DFT results

| compound | space group | system | method | calculated Eg (direct) [eV] |
|---|---|---|---|---|
| Ti2ZrNi4Sb4 | I-42m | - | DD-r2SCANH+SOC | 1.359 |
| YWN₃ | R3c | at 5 GPa | DSH+SOC | 2.332 |